| Formula | Method | Remark | Result |
|---|---|---|---|
| B diffusion along the Σ5 (310)[001] symmetric tilt grain boundary in fcc Cu | r²SCAN | this method missed its lab check | Arrhenius activation energy for diffusion along [001], including any point-defect formation term 1.07 eV; Arrhenius activation energy for diffusion along [1$\bar{3}$0], including any point-defect formation term 1.55 eV; activation energy in the easiest direction minus the bulk value 0.11 eV; Q$_{gb}$,min − Q$_{bulk}$ + E$_{seg}$ -1.54 eV |
| lattice diffusion of Ti in Rh | PBEsol | the same calculation in r2SCAN missed its lab check | activation energy for diffusion (including any defect formation energy) 4.07 eV |